DFT results

Calculations on O adatom on Rh(211) with optB88-vdW//rev-vdW-DF2 (remark: the same calculation in rev-vdW-DF2 missed its lab check) yield a formation energy (reference species: H2O(g), H2(g)) of 0.03 eV.

With rev-vdW-DF2, we obtain for CH2C adsorbed on the Al-terminated θ-CuAl2(001) surface (remark: this method missed its lab check) a formation energy (reference species: CH4(g), H2(g)) of 2.31 eV.

With optB88-vdW//rev-vdW-DF2, we obtain for AlH3F adsorbed on Ir(111) (remark: the same calculation in rev-vdW-DF2 missed its lab check; a bond is so stretched that an adsorbate may be little more than its pieces) a formation energy, ΔE_form, using solid Al, HF gas and H2 gas as references of -5.04 eV.

With r²SCAN+rVV10//rev-vdW-DF2, we obtain for BH on Mo(321) (remark: the same calculation in rev-vdW-DF2 missed its lab check) a formation energy (reference species: BH3(g), H2(g)) of -2.23 eV.

Calculations on self-trapped holes (a peroxide at charge +2) in amorphous Ga-Zn oxide (Ga:Zn = 2:1) (on atoms within a few Å of an O site at the top of the valence band, originally bonded to Ga at 1.85 Å, Zn at 1.91 Å, Zn at 1.94 Å, Fermi level at the conduction band minimum, against the perfect film) with HISS (remark: a learned potential made the glass; not checked against measurements, and a related check on crystals missed; a single hole may be bound too weakly; one site in one model) yield a defect formation energy, q = +1 of 3.86 eV.

With optB88-vdW//rev-vdW-DF2, we obtain for cyclo[CH2CH2CH2CHCHCH] adsorbed on Ru(0001) (remark: the same calculation in rev-vdW-DF2 missed its lab check) a formation energy (reference species: CH4(g), H2(g)) of 3.81 eV.

With DFT-HSE06, we obtain for H interstitial in amorphous In-Ga-Zn-O (In:Ga:Zn = 3:1:2) (mean over 3 sites with 1 In around the site, Fermi level at the conduction band minimum, against ½H2) (remark: a learned potential made the glass; not checked against measurements) an energy of formation at charge -1, taking only the hydride form for charge -1 of 1.21 eV.

Calculations on interstitial F in amorphous In-Zn-O with an In/Zn atomic ratio of 1/3 (fluoride site at q = -1, bond lengths F–Zn 2.05 and 2.05 Å, F–In 2.19 Å, EF at the CBM, relative to ½F2) with HISS (remark: a learned potential made the glass; not checked against measurements; one site in one model) yield a defect formation energy, q = -1 of -3.25 eV.

Calculations on the nitrogen-on-oxygen substitutional defect in Ga2O3 (amorphous) (O site originally coordinated by three Ga at 1.86, 1.89 and 1.96 Å, Fermi level at the CBM, relative to ½N2 and ½O2) with DFT-r2SCAN (remark: a learned potential made the glass; not checked against measurements, and a related check on crystals missed; one site in one model) yield a defect formation energy, q = +1 of 6.41 eV and a defect formation energy, q = -1 of 3.23 eV.

Calculations on F on O's site in amorphous In-Zn oxide (In:Zn = 1:5) (at an O site originally bonded to Zn at 2.00 Å, Zn at 2.11 Å, In at 2.15 Å, In at 2.21 Å, Fermi level at the conduction band minimum, against ½F2 and ½O2) with DFT-HSE06 (remark: a learned potential made the glass; not checked against measurements; one site in one model) yield a defect formation energy, q = +1 of -1.53 eV.

Calculations on CH3O adsorbed on Si-terminated IrSi(011) (axes b < a < c) with r²SCAN+rVV10//rev-vdW-DF2 (remark: the same calculation in rev-vdW-DF2 missed its lab check) yield a formation energy relative to CH4(g), H2O(g) and H2(g) of -0.28 eV.

Calculations on AlCl3I(ads) on Al3Ti(110) with Al termination with RPBE//rev-vdW-DF2 (remark: the same calculation in rev-vdW-DF2 missed its lab check; some starts fell apart, so it may be short-lived) yield an E_form using solid Al and HCl, HI and H2 gases as references of -4.67 eV.

Calculations on oxygen vacancy occupied by one hydrogen atom in low-density amorphous InGaZnO4 (ρ = 5.53 g/cm³) (site average, EF at the conduction-band edge, referenced to ½O2 and ½H2) with DD-PBE0 (remark: a learned potential made the glass; not checked against measurements) yield a defect formation energy, q = +1 of 3.55 eV.

Calculations on the CH3O adsorbate on the Si/Ti-terminated Ti5Si3(0001) facet with rev-vdW-DF2 (remark: this method missed its lab check; the program warned about an electronic state) yield a formation energy relative to CH4(g), H2O(g) and H2(g) of -1.48 eV.

With HSE06 (relaxed in HSE06), we obtain for a water interstitial (H2O or 2 OH) in amorphous In-Ga-Zn oxide of atomic ratio In:Ga:Zn = 3:1:1 (at a site beside a void where it rests at charge 0 as two hydroxyls, with O bonded to In at 2.15 Å, In at 2.19 Å, In at 2.23 Å, and O bonded to Ga at 2.14 Å, In at 2.25 Å, In at 2.32 Å, Fermi level at the conduction band minimum, against water vapour) (remark: a learned potential made the glass; not checked against measurements, and a related check on crystals missed; without dispersion; one site in one model) a defect formation energy, q = 0 of -1.07 eV.

With RPBE//rev-vdW-DF2, we obtain for SiF3(ads) on TaSi2(10-12) with Si termination (remark: the same calculation in rev-vdW-DF2 missed its lab check) a formation energy relative to HF(g), SiH4(g) and H2(g) of -3.61 eV.

With optB88-vdW//rev-vdW-DF2, we obtain for CHC(O)O on Cu(111) (remark: the same calculation in rev-vdW-DF2 missed its lab check) a formation energy relative to CH4(g), H2O(g) and H2(g) of 4.13 eV.

Calculations on Al(iPr-amd) adsorbed on Al/Co-terminated CoAl(110) (iPr-amd: N,N'-diisopropylacetamidinate) with RPBE//rev-vdW-DF2 (remark: the same calculation in rev-vdW-DF2 missed its lab check) yield an E_form using solid Al and CH4, NH3 and H2 gases as references of 6.50 eV.

With optB86b-vdW on r²SCAN geometries, we obtain for a neutral missing C atom in niobium carbide in Fm-3m (remark: not checked against measurements) a formation energy relative to diamond of 0.12 eV.

With DFT-HSE06, we obtain for an N vacancy near the interface of SiO2 on GaN(1-100) (0.6 Å into the GaN from interface 2, at a site bonded to 3 Ga + 1 Si, Fermi level at the VBM of GaN, against N2 molecules) (remark: one site in one model; the defect moves or rebonds away from this site; not checked against measurements) a formation energy (q = +1) of 0.75 eV and a formation energy (q = 0) of 3.93 eV.

With DFT-r2SCAN, we obtain for interstitial O near the interface of amorphous Al2O3 on amorphous InGaZn4O7 (1.4 Å into the amorphous Al2O3 from interface 2, bonded to 2 Al + 1 In at charge +1, bonded to 2 Al + 1 In at charge -2, Fermi level at the VBM of amorphous InGaZn4O7, against O2 molecules) (remark: one site in one model; the defect moves or rebonds away from this site; its depth differs with its charge; not checked against measurements) a formation energy (q = -1) of 1.79 eV and a formation energy (q = -2) of 2.15 eV.

Calculations on CNH adsorbed on Si-terminated Mo3Si(110) with RPBE//rev-vdW-DF2 (remark: the same calculation in rev-vdW-DF2 missed its lab check) yield a formation energy relative to CH4(g), NH3(g) and H2(g) of 2.52 eV.